| crystal | space group | case | functional | remark | substitution energy [eV] |
|---|---|---|---|---|---|
| LiNbO3-type ZnSnO3 | R3c | Re substituting for Sn, 1 in 8 | r2SCAN meta-GGA | doubtful | 1.53 |
| FeCo3PtNi3 | R-3m | substitutional manganese impurity at the iron site (Mn_{Fe}), 1 in every 4 substituted | DFT (PBEsol) | - | 0.15 |